Calculated properties

Crystal, Space group, Case, Functional, Remark, Result, measured
Ta2YLaO8, "P2, no. 3", -, mBJ, -, theoretical band gap 5.02 eV, -
SnSi2CGe2(010), "Imm2, no. 44", 5.8 Å film, PET-OMat-S (machine-learned potential), -, surface energy 0.93 J/m², -
SbSBr, Pnma, "Se substituting for S, 1 in 8", PBE+D3(BJ), -, lattice constant a 8.202 Å; lattice constant b 3.937 Å; lattice constant c 9.787 Å; mean distance from the doped site to its 3 nearest neighbours 2.727 Å; change in volume per atom 1.102 %, -
kesterite ZnCu2SiSe4, -, "substitutional Al impurity at the Zn site, 1 in 4", DFT-LDA, -, theoretical widest gap near the Fermi level 0.460 eV; theoretical gap between filled and empty levels 0.000 eV, "undoped ZnCu2SiSe4 (wurtz-stannite, Pmn21): band gap = 2.2 eV (300 K, indirect)"
Bi, -, "(11-20) film, about 12 Å thick, with In for the outermost Bi", DFT-LDA, -, density of states within about 0.2 eV of the Fermi level 0.669 states/eV per atom, -
In2NP(11-20), "P3m1, no. 156", 9.7 Å film, SCAN, doubtful: it includes the strain energy of another functional's geometry, surface energy 0.47 J/m², -
GeSb2Te4, R3m, "I substituting for Te (next to 3 Sb), 1 in 16", r2SCAN meta-GGA, -, theoretical widest gap near the Fermi level 0.298 eV; theoretical gap between filled and empty levels 0.000 eV, -
brucite MgH2O2, P-3m1, "sheet, 5 layers", PBE+D3(BJ), -, height between the outermost atoms 22.41 Å; mean spacing of the layers 4.595 Å, -